Calculated properties

[HISS + transition-state theory with r2SCAN prefactors] substitutional chlorine impurity (Cl_O) in amorphous In-Ga-Zn-O of composition In:Ga:Zn = 1:3:2, mean over sites (remark: a learned potential made the glass; not checked against measurements; a lower hop is often missed; one hop doesn't show how mobile it is): log10 of the lowest-barrier hop's rate per second (charge +1, Cl moves to another place, at 100 °C) = -7.5, log10 of the lowest-barrier hop's rate per second (charge +1, Cl moves to another place, at 250 °C) = -1.5, log10 of the lowest-barrier hop's rate per second (charge +1, Cl moves to another place, at 400 °C) = 1.7